First-principles data

tetragonal GeO2, As–F defect pair (As_Ge–F_O), charge +1, spin 1/2, about Cs symmetry, nucleus: O with 2 Ge at 1.86 to 1.94 Å and 1 As at 1.94 Å, 1.94 Å from the atom with the most spin | hybrid DFT (HSE06) (remark: this charge is never the stable one) | principal ¹⁷O hyperfine value (smallest in size) -94.8 MHz | principal ¹⁷O hyperfine value (middle in size) -95.5 MHz | principal ¹⁷O hyperfine value (largest in size) -159 MHz | core-polarization part of the isotropic ¹⁷O hyperfine coupling 15.9 MHz
m-HfO2, Ta–N defect pair (Ta_Hf–N_i), charge +1, spin 1/2, about C1 symmetry, nucleus: O with 2 Hf at 2.07 Å and 1 Ta at 2.09 Å, 2.61 Å from the atom with the most spin | hybrid DFT (HSE06) (remark: this charge is never the stable one) | principal ¹⁷O hyperfine value (smallest in size) -3.28 MHz | principal ¹⁷O hyperfine value (middle in size) -3.40 MHz | principal ¹⁷O hyperfine value (largest in size) -16.9 MHz | core-polarization part of the isotropic ¹⁷O hyperfine coupling 3.49 MHz